When gaseous V(NtBu)I3 (name: (tert-butylimido)triiodovanadium) is calculated with B2GP-PLYP-D3(BJ)//ωB97X-D3(BJ) (remark: not checked against measurements; includes a large, rough spin-orbit shift; spin-contaminated), the IE_v is 8.67 eV.
When a C atom (in C6H18N3Ti; bonded to 3 H and N; one of 6 alike) of reacted Ti(NMe2)4 (split into C6H18N3Ti (on O and Zn) and C2H6N (on Ga)) on bare non-crystalline InGaZnO4 (0.86 nm⁻² coverage) is calculated with r2SCAN ΔSCF on r2SCAN+rVV10 geometries (remark: not checked against measurements; one small patch, and a learned potential made the glass; other products may be lower), the C 1s core-level shift referenced to C with 3 H neighbours and one N neighbour in Ti(NMe2)4 vapour, averaged over 8 such atoms is 1.00 eV, the initial-state part of the C 1s shift (relative to C bonded to 3 H and N in gaseous Ti(NMe2)4, a mean over 8 such atoms) is 2.02 eV and the final-state (screening) part of the C 1s shift (relative to C bonded to 3 H and N in gaseous Ti(NMe2)4, a mean over 8 such atoms) is -1.02 eV.
When Ir on N's site in MoN (Pnma) is calculated with PBEsol on r2SCAN geometries (remark: not checked against measurements; the perfect host can distort, which makes this less sure), the E_sol(Ir) vs. bulk Ir and N2 is 6.79 eV.
We ran r2SCAN + Kubo-Greenwood on PBEsol geometries on rhodium atoms randomly occupying ruthenium lattice sites in cubic RuAl (Pm-3m, cubic) (concentration 50% on the ruthenium sublattice, 25.0 per 100 sites overall, frozen ions, orientationally averaged) and found that its ρ_0 is 12.0 micro-ohm cm and its ρ_res/c (c = defect concentration) is 0.48 μΩ cm per % of sites.
We ran ωB97M-V/C-PCM//B3LYP-D4 on F⁻ attack with NH4⁺ on the Ge-Ge bond of GeH(GeH3)2-GeH3 in aqueous solution (germanium cluster model) (with 3 additional explicit waters, etchant as a preformed complex at 1 M, direct adduct-free alternative to the lowest pathway located) (remark: this method missed its lab check; a structure keeps a stray imaginary mode; ωB97M-V's barriers for Ge and SiGe are far above those from measured etch rates) and found that its overall free-energy barrier ΔG‡ (25 °C, largest climb from the reactants or any earlier minimum) is 158.0 kJ mol⁻¹.
We ran harmonic transition-state theory on RPBE//rev-vdW-DF2 on the reaction MoHCp(CO)3* → MoHCp(CO)2* + CO* on Mo(110) precovered with 11.4 O per nm² (in-plane cell area 1.75 nm²) (remark: the layer has a lower arrangement that the search missed; may be too fast, as any rise to the separated fragments isn't counted) and found that its log₁₀ of the reaction probability per gas-surface collision at 300 °C, without blocking by the layer is -8.2.
We ran rev-vdW-DF2 on SiH3CH3 adsorbed on the CO-precovered (3.4 nm⁻²), Co/Si-terminated CoSi(100) surface (in-plane cell area 1.17 nm²) and found that its minimum adsorbate–surface Si–Co distance is 2.25 angstrom, its shortest adsorbate-surface Si-Si bond length is 2.54 angstrom, its minimum adsorbate–surface H–Co distance is 1.52 angstrom, its minimum adsorbate–surface H–Si distance is 1.75 angstrom, its r(C–H) within the adsorbate is 1.10 angstrom and its r(C–Si) within the adsorbate is 1.87 angstrom.
We ran ωB97M-V/SMD//B3LYP-D4 with no outer waters on [Cd(C2HO4)(H2O)5]+ in water (octahedral, singlet, ligand bound by 1 carboxyl O, protonated at carboxyl O; ligand, in any protonation state: oxalate) and found that its HOMO energy is -10.343 eV, its LUMO eigenvalue (state may have diffuse character) is 0.312 eV, its solvation free energy (continuum model) is -407.7 kJ mol⁻¹ and its dipole moment about the center of mass is 18.61 D.
When the dissociation of adsorbed RhH(CO)4 into adsorbed Rh(CO)4 and H on O-precovered Rh(111) (7.9 O atoms per nm²) (in-plane cell area 1.01 nm²) is calculated with RPBE//rev-vdW-DF2 (remark: the layer rearranges into a higher form than its reference, and a lower one may exist; the search may have missed a lower arrangement of the layer; the saddle is mainly another motion than the bond's breaking), the transition-state energy referenced to the vapor-phase reactant is 0.55 eV.
When an O atom (neighbours Ga at 1.89 Å (which has 5 O), Ga at 1.93 Å (5 O), Zn at 1.95 Å (4 O), Zn at 2.38 Å (4 O); 3.98 Å from the defect) at an O vacancy holding two H (charge 0; as two H on metals; the missing O was bonded to 2 Ga and 1 Zn; nearest metals Zn at 1.7 Å, Ga at 2.3 Å, Ga at 2.3 Å, Zn at 3.4 Å and Ga at 3.4 Å) in amorphous gallium-zinc oxide (1:2 Ga:Zn) is calculated with LAK ΔSCF on r2SCAN geometries (remark: not checked against measurements; a learned potential made the glass), the O 1s binding energy relative to the average for oxygen in the defect-free film is 0.14 eV.
When a stepped Ta(110) surface with a single Pd adatom at a close-packed step is calculated with r2SCAN+rVV10 (remark: this method missed its lab check on barriers; the slab's magnetism may be an artefact), the activation energy for adatom hopping along the foot of the step is 0.514 eV.
When the reaction Si3H8* → SiH3SiH2* + SiH3* on Si-terminated IrSi(011) (axes b < a < c) precovered with 7.6 Si per nm² (in-plane cell area 1.57 nm²) is calculated with RPBE//rev-vdW-DF2 (remark: not checked against measurements), the reaction energy at infinite separation of the adsorbed species is -1.10 eV.
When one impact of a neutral 50 eV Ar atom on monolayer of WS2 (incident along the normal, aimed at a point 0.1 Å from the highest atom, which is S, on a line that passes 0.10 Å from S at the top and 1.73 Å from W 1.6 Å below the top, slab at 0 K) is calculated with PBEsol molecular dynamics (remark: not checked against measurements; one trajectory, not a mean), the kinetic energy E_k of Ar after scattering from the surface is 0.77 eV and the energy ratio E_1/E_0 of the scattered Ar projectile is 1.5 %.
We ran r2SCAN on r2SCAN+rVV10 geometries on a surface Hf atom (bonded to 6 O, and to Cl of the adsorbate; 1.1 Å below the adsorbate-free surface's top heavy atom) beside the adsorbed product of the step O-H* + AlCl3 → O-AlCl2* + HCl on HfO2(001) (monoclinic, hydroxylated, bridging OH at 7.6 nm⁻²) (0.95 nm⁻² coverage) (remark: the product may have lower forms) and found that its Bader charge on Hf in the ground state is 2.63 e and its final-state partial charge on Hf from Bader analysis, including the charge of the core hole is 2.76 e.
We ran r2SCAN on HSE06 geometries on a nearest-neighbor F_O–H_i pair in B1 MgO (charge +1, spin 1/2, about C3v symmetry, nucleus: Mg with 1 H at 1.90 Å and 5 O at 1.99 to 2.16 Å, 1.9 Å from the atom with the most spin, mean of 3 alike) (remark: this charge is never the stable one) and found that its magnesium-25 quadrupole coupling constant eQV_zz/h is 4.40 MHz and its Voronoi atomic spin population ρ is 0.004 electrons.
We ran r2SCAN+rVV10 on the reaction Si-O + HCl → Si-Cl + H-O of one molecule with one Si-O bond in B/P co-doped amorphous silica (3 B and 2 P per 14 Si, Si28B6P4O75 supercell) (for one 1.61 Å Si–O bond chosen for its low-energy transition state, attacked Si coordinated by 4 O, leaving O by 2 Si, Si–O–Si angle 140°) (remark: this method missed its lab check on reaction energies; the glass is a bond-switching model; the attacked bond doesn't fully break) and found that its reaction energy relative to the gas-phase molecule and the pristine glass (negative = exothermic) is 0.52 eV.